Computed values

formula & symmetry & case & theory & remark & result \\
\hline
Ca2LaGa6 & P6/mmm & (10-10) surface, 12.7 Å film & WC & - & workfunction 3.9 eV \\
TaFeTe2 & P3m1 & - & DFT (LDA) & - & magnetic moment per atom 0.1 μB/atom \\
monoclinic SnTe$_4$Y$_4$ & C2/m, #12 & (010) surface, 8.6 Å thick layer & DFT (r2SCAN) & - & surface energy 0.8 J m-2 \\
hexagonal In$_2$Pt$_3$ & P6$_3$/mmc, #194 & Sb$_{\mathrm{In}}$ (site 3 of 3), substituted fraction x = 1/16 & hybrid DFT (HSE06) & - & density of electronic states g(E) within roughly 0.4 eV on either side of the Fermi level 0.186 states/eV per atom \\
Ti2MoGe2 & P4/mbm & (100) surface, 13.2 Å film & hybrid DFT (HSE06) & doubtful: it includes the strain energy of another functional's geometry & surface energy 2.5 J m-2 \\
hexagonal NiSb$_3$Zr$_5$ & P6$_3$/mcm, #193 & Au$_{\mathrm{Ni}}$, substituted fraction x = 1/4 & AM05 & - & density of electronic states g(E) within roughly 0.4 eV on either side of the Fermi level 0.663 states/eV per atom \\
trigonal CuF$_6$NaSr & P312, #149 & Cu$_{\mathrm{i}}^{0}$, 27-atom supercell & GAM & - & total spin magnetic moment of the cell 5 μ_B; largest atomic spin magnetic moment 0.867 μ_B \\
orthorhombic Au$_4$GeZn & Fddd, #70 & (100) surface, 9.4 Å thick layer & optPBE-vdW & - & workfunction 4.8 eV \\
tetragonal BaCaPt & P4/nmm, #129 & (101) surface, 12.2 Å thick layer & r2SCAN+SOC & - & workfunction 3.0 eV \\
tetragonal CoNi$_2$Zn & I4/mmm, #139 & - & r2SCAN+rVV10 & - & density of electronic states g(E) within roughly 0.4 eV on either side of the Fermi level 0.749 states/eV per atom; degree of spin polarisation around E$_F$ -62.45 %; largest atomic spin magnetic moment 1.982 μ_B \\
La4SbS3 & Pmmm & - & DFT-PBEsol & - & density of electronic states g(E) within roughly 0.4 eV on either side of the Fermi level 0.517 states/eV per atom \\
tetragonal C$_2$TaZr & P4/nmm, #129 & (100) surface, 9.6 Å thick layer & r2SCAN+SOC & doubtful: it includes the strain energy of another functional's geometry & surface energy 3.3 J m-2 \\
tetragonal Nb$_3$Ta$_2$Zr & P4/mmm, #123 & - & HSEsol & - & calculated bandgap 0.0 eV \\
GaAl5 & P-6m2 & (11-20) surface, 8.5 Å film & DFT (r2SCAN) & - & surface energy 0.9 J m-2 \\
RhCo2Ni & I4/mmm & (100) surface, 7.1 Å film & DFT-PBEsol & - & magnetic moment per atom 1.3 μB/atom \\
Hf2AsP & R-3m & Ta substituting for Hf, 1 in 32 & SOGGA & - & density of electronic states g(E) within roughly 0.4 eV on either side of the Fermi level 0.385 states/eV per atom \\
cubic AgHf$_2$S$_4$ & Fd$\bar{3}$m, #227 & - & DFT-PBEsol & - & compression modulus 92 GPa \\
hexagonal platinum ditelluride (PtTe$_2$) & P6$_3$mc, #186 & 2D sheet, 1L nanosheet & r2SCAN+D3(BJ) & - & formation energy -0.3 eV/atom \\
ZrFe3B2 & P6/mmm & - & PBEsol+SOC & - & density of electronic states g(E) within roughly 0.4 eV on either side of the Fermi level 0.836 states/eV per atom; largest atomic spin magnetic moment 0.909 μ_B; maximum absolute local orbital moment 0.041 μ_B \\
nickel orthosilicate spinel & - & Mn$_{\mathrm{Ni}}$, substituted fraction x = 1/8 & DFT (r2SCAN) & - & energy of substitution -1.4 eV \\
monoclinic RbS$_6$Tb$_3$Tl$_2$ & C2/m, #12 & - & DFT-PBEsol & - & magnetic moment per atom 1.5 μB/atom \\
ZrTi2MoZn2 & Cmmm & - & DFT (r2SCAN) & - & ρ$_{calc}$ 6.911 g cm⁻³; average nearest-neighbor distance ⟨d$_{NN}$⟩ 2.735 Å; a 4.506 Å; b-axis lattice constant 13.38 Å; c lattice constant 3.297 Å; mean nearest-neighbour (NN) distance of titanium for a coordination number of 14 2.965 Å \\
MgCd3STe3 & P3m1 & (11-20) surface, 8.9 Å film & DFT (r2SCAN) & - & calculated bandgap 2.2 eV \\
orthorhombic CGe$_5$Si$_6$ & C222, #21 & Vac$_{\mathrm{Ge}}^{0}$ (site 2 of 3), 24-atom supercell, elemental reference states & DFT-PBEsol & - & E$_f$ 2.8 eV \\